DFT results

Mo3(P2O7)2 (P-1, No. 2) | r2SCAN+U | average volume per atom: 13 Å^3/atom
SrMnSiO5 (P-1, No. 2) | r2SCAN | average volume per atom: 11 Å^3/atom
Sr5Si3F (I4/mcm, No. 140) | r2SCAN | average volume per atom: 28 Å^3/atom
InAl3Sb4 (Pmc21) | r2SCAN | average volume per atom: 31 Å^3/atom
sulvanite-type Cu3TaSe4 (P-43m) | r2SCAN+rVV10 | average volume per atom: 22 Å^3/atom
ordered GeSe1.5S0.5 (I2_12_12_1, No. 24) | r2SCAN+rVV10 | average volume per atom: 25 Å^3/atom
Sc2HfN (scandium hafnium nitride) (P3m1, No. 156) | r2SCAN | average volume per atom: 17 Å^3/atom
Pd5Cd (C2/m) | r2SCAN | average volume per atom: 16 Å^3/atom